Formula & Space group & System & Functional & Remark & Isotropic HFCC of ²⁹Si [MHz] & Anisotropic part b of the silicon-29 hyperfine interaction (where A∥ = a + 2b) [MHz] \\
\hline
3C-SiC & #216 & substitutional P impurity at the Si site adjacent to a Si vacancy, 3C polytype, charge -1, spin 1, about Cs symmetry, nucleus: Si with 4 C at 1.83 to 1.91 Å, 3.66 Å from the atom with the most spin, mean of 2 alike & r2SCAN on HSE06 geometries & the isotropic part lacks core polarization & 10.4 & -0.43 \\
Si & - & Ga on a lattice site adjacent to a Mn interstitial, charge 0, spin 2, about Cs symmetry, nucleus: Si with 4 Si at 2.34 to 2.43 Å and 1 Mn at 2.45 Å, 2.45 Å from the atom with the most spin & HSE06 & the isotropic part lacks core polarization & 17.0 & 1.35 \\